Task: estimate the HSE06 hybrid DFT result for a silicon–carbon divacancy (V_Si–V_C) in 3C-SiC (3C polytype, charge +1, spin 3/2, about C3v symmetry, nucleus: C with 4 Si at 1.88 to 1.89 Å, 2.92 Å from the atom with the most spin, mean of 3 alike) (remark: a state with opposed spins is lower; not HSE06's ground state).
Answer: principal ¹³C hyperfine value (smallest in size) 4.40 MHz, principal ¹³C hyperfine value (middle in size) 4.45 MHz, principal ¹³C hyperfine value (largest in size) 9.03 MHz and core-polarization part of the isotropic ¹³C hyperfine coupling -1.45 MHz